First-principles data

* alpha-cristobalite SiO2 (P41212), +1% uniaxial strain along [001]: non-SCC DFTB (tight binding) strain energy 0.157 meV per atom, uniaxial stress (+ tensile, − compressive) 0.376 GPa
* MgCdZnTe3 (P63mc): GGA-PBEsol incompressibility 41 GPa
* TaBiV₂O₁₀ (Amm2): evGW0@r²SCAN calculated smallest valence-to-conduction band gap at the same k-point 2.669 eV
* Sn2Ge4SiC (Fmm2), +2.4% uniaxial strain along [001]: AM05 density of states N(E) averaged over approximately EF ± 0.2 eV 0.061 states/eV per atom, strain energy 3.510 meV per atom, uniaxial stress (+ tensile, − compressive) 2.161 GPa
* Mg₂LiNi (P4/mmm), constrained to the Mg₂PdNi lattice: rMS-RPBEl (remark: doubtful) mean Fermi velocity ⟨vF⟩ 6.253 10⁵ m/s
* CdGa₄Bi₄Se (R3m), constrained to the CdGa₄Sb₄Se lattice: HSE calculated energy band gap 0.00 eV
* Ga₂Se₂S (Cm), under biaxial strain of -4.5% in the (100) plane, other dimensions fixed: r²SCAN+D3(BJ) lowest zone-center optical phonon frequency (negative if imaginary) 42.94 cm-1
* Sr2Mg4Bi3Sb (Amm2): PBEsol+D3(BJ) atomic volume 28.2 Å3/atom
* Zr₂RhAu (P4/mmm): MS-PBEl calculated energy band gap 0.00 eV
* YCu₂Al (R-3m): PBEsol+SOC density of states N(E) averaged over approximately EF ± 0.2 eV 0.430 states/eV per atom, mean Fermi velocity ⟨vF⟩ 5.959 10⁵ m/s
* scandium orthophosphate (Cmmm): GGA-PBEsol (remark: doubtful) average high-frequency dielectric constant 4.480, zero-frequency electronic refractive index (directional average) 2.117
* SrInGeH (P3m1): MACE-MPA-0 (machine-learned potential) incompressibility 42 GPa
* Pt2Cu2InSn (I4mm): LDA density of states N(E) averaged over approximately EF ± 0.2 eV 0.357 states/eV per atom
* BaSrCa₂O₂Te₂ (P3m1), (0001) biaxial strain, ε = +1.2%: r²SCAN+D4 calculated energy band gap 2.52 eV
* YAuAgIn (F-43m): WC density of states N(E) averaged over approximately EF ± 0.2 eV 0.363 states/eV per atom, mean Fermi velocity ⟨vF⟩ 7.497 10⁵ m/s
* WMo₂Cr (F-43m), (001) biaxial strain, ε = -2.25%: MACE-MPA-0 (machine-learned potential) strain energy 28.96 meV per atom, avg. in-plane stress (+ = tension) -14.21 GPa
* ZrMo₃Ga₂C₂ (P3m1): r²SCAN+SOC density of states N(E) averaged over approximately EF ± 0.2 eV 0.428 states/eV per atom
* ZnN (F-43m): r²SCAN density of states N(E) averaged over approximately EF ± 0.2 eV 0.745 states/eV per atom, mean Fermi velocity ⟨vF⟩ 4.695 10⁵ m/s
* Rb₂NaRhF₆ (Fm-3m), constrained to the K₂NaRhF₆ lattice: GGA-PBEsol calculated energy band gap 1.97 eV
* Ba₄AuGa (P4/mmm): HSE incompressibility 15 GPa
* BaSc2Ag3 (P4/mmm): PET-OMat-S (machine-learned potential) incompressibility 52 GPa
* VNi (Cmmm): vdW-DF2 atomic volume 12.8 Å3/atom
* SrPbSe₂ (P4/mmm): LAK E_form -1.52 eV atom⁻¹
* ZrZnSn₂ (P4/mmm), 1.5 GPa: HSE density of states N(E) averaged over approximately EF ± 0.2 eV 0.451 states/eV per atom, mean Fermi velocity ⟨vF⟩ 7.619 10⁵ m/s